DFT results

α-cristobalite SiO<sub>2</sub>(101) surface with 2.4 OSi(CH3)3 and 2.4 OH groups per nm², F atom (in F2N; bonded to N; one of 2 alike) of reacted NF3 (split into CH3F2N (with CH3 from the slab, with no bond to the surface) and F (on Si)), coverage 0.61 per nm² by r2SCAN+rVV10 (remark: one of several forms of this termination; other products may be lower) → fluorine–nitrogen bond length 1.42 Å, Δz above the uppermost heavy atom of the adsorbate-free surface 0.5 Å